DFT results

[transition-state theory on r2SCAN+rVV10] pristine TiN(100), reaction MoCl5 → MoCl5* (between the inhibitors) at a full inhibitor layer of benzenethiol (bound by PhSH → C6H5S* + ½ H2; 2.8 per nm²), 1.78 nm² supercell, gas pressure 10 Pa (remark: not checked against measurements; a lower path may exist; from a constrained structure, not a true saddle; the inhibitors move aside, over an unknown barrier; the product can fall back, so it assumes a further step that takes 1 s; the top may be a constrained point on the way into the layer; with estimated vibrations): log10 of the net turnover frequency in s⁻¹ at 250 °C, neglecting competing reactions = -8.7, log10 of the net turnover frequency in s⁻¹ at 400 °C, neglecting competing reactions = -3.6, log10 of the net turnover frequency in s⁻¹ at 550 °C, neglecting competing reactions = -1.1